DFT results

We ran r2SCAN meta-GGA on Tl on Si's site at the 90° Shockley partial in Si in Fd-3m (Burgers vector 1/6⟨112⟩, line along ⟨110⟩, glide plane (111), core structure: glide set, with the double-period reconstruction, one defect per 15.4 Å of line) and found that its Tl nearest-neighbour distance at the dislocation core (q = -1) is 2.57 Å, its Löwdin atomic charge of Tl at the dislocation core (defect charge state -1) is -0.21 e, its distance from the dislocation core center to the most stable site, q = -1 is 4.1 Å and its percentage excess in Voronoi volume, in the pristine core, at its preferred site in charge state -1 is 6.6 %.